DFT results

Calculations on orthorhombic InMg3Ni2Rh2 [Fmmm] (+3% biaxial strain in the (100) plane) with r2SCAN+rVV10 yield a density of states within about 0.2 eV of the Fermi level of 0.258 states/eV per atom, an energy relative to the unstrained cell of 15.36 meV/atom and a mean in-plane stress, positive in tension of 5.622 GPa.

With LAK, we obtain for orthorhombic HfCaO3 [Cmcm] a calculated band gap of 3.9 eV.

Calculations on tetragonal Ru5CoTa2 [I4/mmm] with PBEsol yield a lowest optical phonon at the zone centre (negative if imaginary) of 66.78 cm⁻¹.

Calculations on trigonal Al3InP3Sb [P3m1] with PBEsol yield a hole mass (harmonic mean over directions) of 0.270 m_e, a shear modulus (Hill average) of 35.14 GPa, a Young's modulus (Hill average) of 90.41 GPa, an elastic constant C11 of 121.4 GPa and an elastic constant C12 of 48.77 GPa.

Calculations on MgCdS2 [I-42d] with AM05 yield a volume of 24 Å³ per atom.

Calculations on YLuSi2O7 [C2] with HSE06 yield an energy of formation of -3.4 eV per atom.

Calculations on monoclinic SiTe2F5 [C2/m] with rVV10 yield a lowest optical phonon at the zone centre (negative if imaginary) of -254.7 cm⁻¹.

With SevenNet-l3i5 (machine-learned potential), we obtain for D03 GaFe3 [Fm-3m] (+4.5% shear strain between [001] and [110]) a lowest optical phonon at the zone centre (negative if imaginary) of 149.0 cm⁻¹.

With PBEsol, we obtain for orthorhombic PtTa4 [Fmmm] a density of states within about 0.4 eV of the Fermi level of 0.996 states/eV per atom and a highest zone-centre vibration of the computed cell of 192.0 cm⁻¹.

With PET-MAD-S 1.6 (machine-learned potential), we obtain for Pd5GaSe [P4/mmm] an elastic constant C44 of 53.83 GPa, a Poisson's ratio (Hill average) of 0.341, a longitudinal speed of sound in a polycrystal of 4.315 km/s, a transverse speed of sound in a polycrystal of 2.118 km/s and an elastic Debye temperature of 281.8 K.

With WC, we obtain for tetragonal Zn2GeTe4 [I-42m] (+1.5% uniaxial strain along [100]) a volume of 30 Å³ per atom.

With PBEsol, we obtain for trigonal Pd2LaCaAs2 [P-3m1] (+3.6% uniaxial strain along [11-20]) a volume of 21 Å³ per atom.

Calculations on rhombohedral SnCaO3 [R-3] (-3% uniaxial strain along [11-20], other dimensions held) with HSE06 yield a calculated smallest direct gap of 5.344 eV, an energy relative to the unstrained cell of 9.893 meV/atom and a uniaxial stress, positive in tension of -7.989 GPa.

Calculations on Ga5Al2As4Sb3 [R3m] (-1.5% biaxial strain in the (10-10) plane, other dimensions held) with r2SCAN+D4 yield a calculated band gap of 0.0 eV.

With r2SCAN, we obtain for orthorhombic CaSbNO2 [Ima2] a hole mass (harmonic mean over directions) of 1.560 m_e.

Calculations on rhombohedral CdHgSe2 [R3m] with rev-vdW-DF2 yield a calculated band gap of 0.0 eV.

With PBEsol, we obtain for Cu4Hg2SiGeS8 [Pm] a mean electron mass of 0.09 electron masses.

Calculations on trigonal Nb2Ta2CN [P3m1] with PBEsol yield a resistivity times mean free path, ρλ (in the basal plane) of 12.31 10⁻¹⁶ Ω m², a resistivity times mean free path, ρλ (along c) of 10.25 10⁻¹⁶ Ω m², a Poisson's ratio (Hill average) of 0.291, a longitudinal speed of sound in a polycrystal of 6.049 km/s, a transverse speed of sound in a polycrystal of 3.285 km/s and an elastic Debye temperature of 458.1 K.

Calculations on SrPt2Hg3 [P6/mmm] (+1.12% shear strain between [0001] and [11-20]) with HSE06 yield a calculated band gap of 0.0 eV.

With rVV10, we obtain for monoclinic SbAs3O2S4 [Cm] a highest zone-centre vibration of the computed cell of 670.6 cm⁻¹.

With PBEsol, we obtain for Ca2GaSbO6 [I4/m] an energy of formation of -2.3 eV per atom.

With mBEEF, we obtain for MgLu2HfO6 [R3] (remark: doubtful) a hole mass (harmonic mean over directions) of 2.420 m_e.

Calculations on rhombohedral SnCdLi2Br6 [R3] with PET-MAD-S 1.6 (machine-learned potential) yield an elastic constant C44 of 10.69 GPa, a Poisson's ratio (Hill average) of 0.318, a longitudinal speed of sound in a polycrystal of 2.926 km/s, a transverse speed of sound in a polycrystal of 1.511 km/s and an elastic Debye temperature of 166.8 K.

With WC, we obtain for cubic Fe2SrBaN6 [Fm-3m] a net moment of 0.6 μB per atom.